Computed values

HISS predicts that MnIr2Co (P4/mmm) has a total magnetic moment per atom of 1.31 μ_B/atom. SOGGA predicts that Co2Ni (Pnma) has a total magnetic moment per atom of 1.30 μ_B/atom. r2SCAN meta-GGA gives Rh2Cu3Ni3 (Pmmn) (SL with (m, n) = (2, 2)) (remark: doubtful) a total magnetic moment per atom of 0.45 μ_B/atom. v2-sregTM gives TiNbFe3Pt3 (Pmmm) (SL with (m, n) = (2, 2)) (remark: doubtful) a total magnetic moment per atom of 0.59 μ_B/atom. DFT (PBEsol) predicts that ScTiGa (P4/nmm) has a total magnetic moment per atom of 0.09 μ_B/atom. MS0 gives MnAg4ZnAl2 (P4/mmm) a total magnetic moment per atom of 0.50 μ_B/atom. r2SCAN meta-GGA predicts that IrCoGe (P4/nmm) (remark: doubtful: the cells may be in different spin or electronic states, so their differences needn't come from the stated change) has a total magnetic moment per atom of 0.61 μ_B/atom. r2SCAN meta-GGA predicts that SrCaVO3 (P2/c) (2 + 2 superlattice) (remark: not the ground state) has a total magnetic moment per atom of 0.50 μ_B/atom. r2SCAN meta-GGA gives VSnO4 (Cmmm) (1 + 1 superlattice) a total magnetic moment per atom of 0.17 μ_B/atom. r2SCAN meta-GGA gives Sc4Mn2Fe2Si3Ge (Pm) (SL with (m, n) = (4, 4)) a total magnetic moment per atom of 0.97 μ_B/atom. DFT-LDA gives Fe2Pt2NiAuCu2 (P-4m2) (SL with (m, n) = (2, 2)) a total magnetic moment per atom of 0.93 μ_B/atom. HSE06 hybrid DFT predicts that CsNiS2 (R-3m) has a total magnetic moment per atom of 0.25 μ_B/atom.